Relaxed structures from a DFT study of InAlP2 (P-4m2) with Ge on 6.25% of the P sites (1.4×10²¹ cm⁻³); ordered alloy, periodic array of neutral dopants, at the undoped r2SCAN lattice

They can include metastable forms, forms that only their symmetry keeps from distorting, and reference structures, such as a clean host or a free molecule. Many lattices were held, and may come from another functional.

A doped cell (Al8GeIn8P15), relaxed in r2SCAN on the undoped crystal's lattice:
{"group": "Fmm2", "cell": {"a": 16.066, "b": 16.066, "c": 11.388}, "sites": [["Al", "8d", 0.1243, 0, 0.624], ["Al", "8d", 0.1299, 0, 0.1292], ["Al", "16e", 0.1251, 0.2493, 0.1247], ["Ge", "4a", 0, 0, 0.0188], ["In", "8c", 0, 0.1231, 0.8711], ["In", "8c", 0, 0.1254, 0.3741], ["In", "16e", 0.2485, 0.1255, 0.8764], ["P", "4a", 0, 0, 0.5105], ["P", "8b", 0.25, 0.25, 0.0122], ["P", "8c", 0, 0.2488, 0.0108], ["P", "8d", 0.2482, 0, 0.511], ["P", "16e", 0.1253, 0.1254, 0.7366], ["P", "16e", 0.1266, 0.126, 0.2412]]}
